First-principles data

Calculations on Nb2TaCN2 [P-6m2] with MACE-MPA-0 (machine-learned potential) yield an E_form of -0.73 eV/atom. Calculations on IrPt3Si4 (iridium platinum silicide) [Pm] with LDA (remark: doubtful: it includes the strain energy of another functional's geometry) yield an E_form of -0.76 eV/atom. Calculations on the Ir-Ni-Cu-Al compound IrNi5Cu2Al8 [Cmmm] with SevenNet-l3i5 (machine-learned potential) yield an E_form of -0.60 eV/atom. With PBEsol, we obtain for a 2D form of WSeTe an E_form of -0.24 eV/atom. With PBEsol, we obtain for the Ti-W-Al compound TiWAl6 [C2/m] an E_form of -0.29 eV/atom. Calculations on HfZr2VS8 (hafnium zirconium vanadium sulfide) [P3m1] with PBE (remark: doubtful: it includes the strain energy of another functional's geometry) yield an E_form of -1.34 eV/atom. With vdW-DF-cx, we obtain for Ni3PtSiGe3 [Pm] (remark: doubtful: it includes the strain energy of another functional's geometry) an E_form of -0.37 eV/atom. Calculations on manganese(III) oxide [R-3c] (FM) with r²SCAN (remark: doubtful: it includes the strain energy of another functional's geometry) yield an E_form of -1.87 eV/atom. In the lab, Mn2O3 (phase not stated) shows a formation enthalpy of -971 kJ/mol (298 K). With PBE, we obtain for the Ag-Cu-Bi compound Ag5CuBi2 [Pmm2] an E_form of 0.08 eV/atom. Calculations on VNiSi (vanadium nickel silicide) [F-43m] with vdW-DF2 (remark: doubtful: it includes the strain energy of another functional's geometry) yield an E_form of -0.18 eV/atom. Calculations on Sr2HfNbO6 [P4/mmm] with PBE yield an E_form of -3.03 eV/atom. Calculations on YGaAl2O6 (yttrium gallium aluminum oxide) [R32] (ordered R32 structure with 0% unlike-atom pairs) with PBE yield an E_form of -2.76 eV/atom. Calculations on Sr2Mn3Ge5 (strontium manganese germanide) [Ibam] with PBE yield an E_form of -0.24 eV/atom. Calculations on Pb2RuTaO6 (lead ruthenium tantalum oxide) [P4/mmm] with SCAN (remark: doubtful: it includes the strain energy of another functional's geometry) yield an E_form of -1.82 eV/atom. Calculations on PdCoGeSi [Pm] with PBEsol (remark: doubtful: it includes the strain energy of another functional's geometry) yield an E_form of -0.44 eV/atom. Calculations on MgSn3O4 (magnesium tin oxide) [P4mm] with rev-vdW-DF2 yield an E_form of -1.69 eV/atom.